When Hf3RhIr2 (space group P4/mmm) is calculated with DFT (r2SCAN), the mean Bader effective charge Q_B of Hf is 1.71 e, the mean Bader effective charge Q_B of Rh is -1.49 e and the mean Bader effective charge Q_B of Ir is -1.81 e. When monoclinic RhCu3 (space group C2/m) is calculated with DFT (r2SCAN), the mean Bader effective charge Q_B of Rh is -0.32 e and the mean Bader effective charge Q_B of Cu is 0.11 e. We ran DFT (r2SCAN) on hexagonal CaIr2Ga9 (space group P6/mmm) and found that its volume-normalized absorption cross section of a small nanosphere in water (400–700 nm) is 8.6 μm²/μm³ and its volume-normalized absorption cross section of a small nanosphere in water (700–1350 nm) is 2.6 μm²/μm³. When Ta2NbSe6 (space group C2/m) is calculated with r2SCAN+rVV10, the Ta 5d PDOS at E_F (states/eV/Ta atom) is 0.70, the Nb 4d PDOS at E_F (states/eV/Nb atom) is 1.15 and the Se 4p PDOS at E_F (states/eV/Se atom) is 0.17.